Computed values

compound & symmetry & system & functional & remark & result & experiment \\
\hline
PtRu7 & P4/mmm, #123 & - & WC & - & DOS near E_F (about ±0.2 eV) 1.006 states/eV per atom & - \\
Ni3Si & Fm-3m, #225 & - & MACE-MPA-0 (machine-learned potential) & - & ΔH_f -0.36 eV/atom & Ni3Si (Pm-3m): formation enthalpy -149 kJ/mol (298 K) \\
As2Ga3In3N3P & P1, #1 & under 1.5 GPa pressure & r²SCAN & - & DOS near E_F (about ±0.4 eV) 0.138 states/eV per atom & - \\
Co5Al & P4/mmm & - & PET-OMat-S (machine-learned potential) & - & ΔH_f -0.11 eV/atom & - \\
AuCaGa6 & P4/mmm, #123 & - & MS-PBEl & doubtful: it includes the strain energy of another functional's geometry & ΔH_f -0.36 eV/atom & - \\
Au2BiIn3Ni10 & Pmmm, #47 & - & MACE-MPA-0 (machine-learned potential) & - & polycrystalline shear modulus in the Voigt-Reuss-Hill approximation 55.31 GPa; VRH Young's modulus 146.1 GPa; Poisson's ratio (Voigt–Reuss–Hill average) 0.321; speed of sound (longitudinal, polycrystalline) 4.336 km s⁻¹; shear sound speed (polycrystalline) 2.228 km s⁻¹; Debye temperature derived from elastic moduli 306.1 K & - \\
Al2CoPt2 & I4/mmm, #139 & - & AM05 & doubtful: it includes the strain energy of another functional's geometry & ΔH_f -0.52 eV/atom & - \\
S6SnTa2 & P-1, #2 & - & SevenNet-l3i5 (machine-learned potential) & doubtful: it includes the strain energy of another functional's geometry & energy difference ΔE with respect to the C2/m ordered configuration 13.76 meV/atom & - \\